## BiSbS3 [Pnma, No. 62]
a photodiode's simulation (drift-diffusion, with HSE06's gap and carriers and r²SCAN's spectrum) results
η × f_3dB: 0.00 GHz
photodiode quantum efficiency (QE) at 980 nm: 0.00 %

## Ag2WSe4 [I-42m]
a photodiode's simulation (drift-diffusion, with HSE06's gap and carriers and r²SCAN+rVV10's spectrum) results
η × f_3dB: 0.00 GHz

## wallisite (CuPbTlAs2S5)
a photodiode's simulation (drift-diffusion, with HSE06's gap and AMSET on r²SCAN's bands) results
η × f_3dB: 0.00 GHz

## AlZn2O2N [Cmc21, No. 36]
a photodiode's simulation (drift-diffusion, with HSE06's gap and AMSET on r²SCAN's bands) results
η × f_3dB: 0.00 GHz
photodiode quantum efficiency (QE) at 405 nm: 0.00 %

## BiYCaSrO6 [P-1, No. 2]
a photodiode's simulation (drift-diffusion, with HSE06's gap and AMSET on r²SCAN's bands) results
η × f_3dB: 0.00 GHz
photodiode quantum efficiency (QE) at 355 nm: 0.00 %

## Pb2O5Se [C2/m, No. 12]
a photodiode's simulation (drift-diffusion, with HSE06's gap and AMSET on r²SCAN's bands) results
η × f_3dB: 0.00 GHz
photodiode quantum efficiency (QE) at 470 nm: 0.00 %

## AuRbS [Cmcm, No. 63]
a photodiode's simulation (drift-diffusion, with HSE06's gap and carriers and r²SCAN+rVV10's spectrum) results
η × f_3dB: 0.00 GHz
photodiode quantum efficiency (QE) at 980 nm: 0.00 %

## Ag2Ba2Se3 [C2/m, No. 12]
a photodiode's simulation (drift-diffusion, with HSE06's gap and carriers and r²SCAN+rVV10's spectrum) results
η × f_3dB: 0.00 GHz
photodiode quantum efficiency (QE) at 850 nm: 0.00 %

## chalcopyrite MgGeAs2
a photodiode's simulation (drift-diffusion, with HSE06's gap and carriers and r²SCAN's spectrum) results
η × f_3dB: 0.00 GHz
photodiode quantum efficiency (QE) at 940 nm: 0.00 %